| Crystal | Space group | Case | Method | Remark | Result |
|---|---|---|---|---|---|
| ZrNbSe4 | I-4m2 | -1% uniaxial strain along [001] | DFT (r2SCAN) | - | electronic DOS in a window of about ±0.2 eV centered on the Fermi energy 0.468 states/eV per atom; free-carrier plasma energy averaged over all directions 2.592 eV; in-plane Drude plasma frequency 2.926 eV; ⟨ρλ⟩ (orientational average) 28.08 10⁻¹⁶ Ω m²; basal-plane ρλ 22.43 10⁻¹⁶ Ω m²; product of resistivity and electron mean free path along the c direction 56.60 10⁻¹⁶ Ω m² |
| CrIr5 | P-62m | - | DFT (LDA) | - | electronic DOS in a window of about ±0.2 eV centered on the Fermi energy 0.802 states/eV per atom |
| V2Al | Cmcm | +1% biaxial strain parallel to (010) | AM05 | - | electronic DOS in a window of about ±0.2 eV centered on the Fermi energy 0.936 states/eV per atom |
| CaScCu2Pb2 | P-3m1 | - | DFT (r2SCAN) | - | electronic DOS in a window of about ±0.2 eV centered on the Fermi energy 0.413 states/eV per atom |
| RuAgGaAl | F-43m | - | DFT (r2SCAN) | - | electronic DOS in a window of about ±0.2 eV centered on the Fermi energy 0.456 states/eV per atom; average Fermi velocity 6.549 10⁵ m/s; free-carrier plasma energy averaged over all directions 6.420 eV; ⟨ρλ⟩ (orientational average) 9.232 10⁻¹⁶ Ω m² |
| YZr2Al6 | P6/mmm | - | hybrid DFT (HSE06) | - | electronic DOS in a window of about ±0.2 eV centered on the Fermi energy 0.281 states/eV per atom; shear modulus (VRH average) 81.08 GPa; E_Hill 192.6 GPa; C11 213.4 GPa; C12 53.08 GPa; C13 56.47 GPa |
| TaZrN | P4/nmm | at the lattice parameters of TaMoN | DFT (LDA) | - | electronic DOS in a window of about ±0.2 eV centered on the Fermi energy 0.629 states/eV per atom |
| BaLa2Se3 | P-3m1 | +3.6% shear strain between [11-20] and [0001] | TASK | - | electronic DOS in a window of about ±0.2 eV centered on the Fermi energy 0.406 states/eV per atom |
| ZrScAg8 | P4/m | - | WC | - | electronic DOS in a window of about ±0.2 eV centered on the Fermi energy 0.245 states/eV per atom |
| RhAl7 | P4/mmm | - | BEEF-vdW | - | electronic DOS in a window of about ±0.2 eV centered on the Fermi energy 0.339 states/eV per atom |
| WPd3 | I4/mmm | +2% uniaxial strain along [110], other dimensions held | DFT-PBEsol | - | electronic DOS in a window of about ±0.2 eV centered on the Fermi energy 0.679 states/eV per atom; average Fermi velocity 3.801 10⁵ m/s; strain-induced change in total energy 7.306 meV atom⁻¹; uniaxial stress σ (positive in tension) 7.692 GPa |
| Sn3Pb3Si2 | P3m1 | +1% biaxial strain parallel to (0001) | DFT (r2SCAN) | - | electronic DOS in a window of about ±0.2 eV centered on the Fermi energy 0.175 states/eV per atom; strain-induced change in total energy 1.474 meV atom⁻¹; ⟨σ_∥⟩ (tension positive) 0.792 GPa |
| Ca2VO4 | I4/mmm | - | TPSS | - | electronic DOS in a window of about ±0.2 eV centered on the Fermi energy 0.298 states/eV per atom; spin polarization near the Fermi level 85.90 %; maximum atom-resolved spin moment 0.781 μB |
| Pb3InO | Pm-3m | - | PBEsol+SOC | - | electronic DOS in a window of about ±0.2 eV centered on the Fermi energy 0.409 states/eV per atom |
| CuO | P4_2/mmc | - | DFT-PBEsol | - | electronic DOS in a window of about ±0.2 eV centered on the Fermi energy 0.557 states/eV per atom; average Fermi velocity 2.974 10⁵ m/s |
| MgY2ScN | P4/mmm | - | hybrid DFT (HSE06) | - | electronic DOS in a window of about ±0.2 eV centered on the Fermi energy 0.438 states/eV per atom |
| Y3CuIn2Al3 | P-62m | - | DFT (r2SCAN) | - | electronic DOS in a window of about ±0.2 eV centered on the Fermi energy 0.430 states/eV per atom |
| PtAu5 | Cmmm | - | DFT (LDA) | - | electronic DOS in a window of about ±0.2 eV centered on the Fermi energy 0.335 states/eV per atom |
| B4N3As | P3m1 | +2.4% biaxial strain parallel to (0001) | v2-sregTM | - | electronic DOS in a window of about ±0.2 eV centered on the Fermi energy 0.113 states/eV per atom |
| TiMoS4 | R3m | -2.4% [1-100] uniaxial strain, lateral dimensions fixed | DFT (LDA) | - | electronic DOS in a window of about ±0.2 eV centered on the Fermi energy 0.269 states/eV per atom; strain-induced change in total energy 6.520 meV atom⁻¹; uniaxial stress σ (positive in tension) -5.369 GPa |
| SrMg2Cu | R3m | at the lattice parameters of SrMg2Pt | hybrid DFT (HSE06) | - | electronic DOS in a window of about ±0.2 eV centered on the Fermi energy 0.576 states/eV per atom; average Fermi velocity 6.419 10⁵ m/s |
| BaRh3Al2 | P6/mmm | at the lattice parameters of BaRh3Sn2 | WC | doubtful: the k-mesh, or the interpolation on it, may be too coarse | electronic DOS in a window of about ±0.2 eV centered on the Fermi energy 0.561 states/eV per atom |
| fluorite-type PtSn2 | Fm-3m | - | HSE12s+SOC | - | electronic DOS in a window of about ±0.2 eV centered on the Fermi energy 0.285 states/eV per atom; average Fermi velocity 9.555 10⁵ m/s |
| Ti3P | Pm-3n | - | DFT (r2SCAN) | - | electronic DOS in a window of about ±0.2 eV centered on the Fermi energy 1.338 states/eV per atom |